{"compound": "TaSn2S4Se2", "space_group": "Cm", "system": "two-dimensional crystal, 2 layers", "method": "MS-PBEl", "theoretical E_gap [eV]": 0.00}
{"compound": "ordered Ba1.5Sr1.5TaN3", "space_group": "Pm", "method": "GW (G0W0 from r²SCAN)", "theoretical E_gap [eV]": 1.80}
{"compound": "intermetallic TiCoNi4Al4", "space_group": "Cm", "system": "(010) slab, 8.1 Å film", "method": "GGA-PBEsol", "theoretical E_gap [eV]": 0.00}
{"compound": "Ba2Cu4Zn5", "space_group": "C2/m", "system": "(100) surface, 15.3 Å film", "method": "rev-vdW-DF2", "theoretical E_gap [eV]": 0.00}
{"compound": "AgBSe2", "space_group": "P-1", "method": "GW (G0W0 from r²SCAN)", "theoretical E_gap [eV]": 2.13}
{"compound": "zirconium titanium nitride ZrTiN", "space_group": "C2/m", "system": "(001) slab, 19.7 Å film", "method": "GGA-PBEsol", "theoretical E_gap [eV]": 0.00}
{"compound": "intermetallic Mg3YCu3", "space_group": "P63/m", "system": "(0001) slab, 4.4 Å film", "method": "HSE", "theoretical E_gap [eV]": 0.00}
{"compound": "intermetallic Fe4Co3Pd", "space_group": "I4/mmm", "system": "(100) slab, 9.6 Å film", "method": "HSE", "theoretical E_gap [eV]": 0.00}